Computed values

La₂PoTe (#123) by r2SCAN+SOC (remark: doubtful: it includes the strain energy of another functional's geometry) -> mixing energy relative to LaPo and LaTe in the Fm3̄m structure 7.759 meV/atom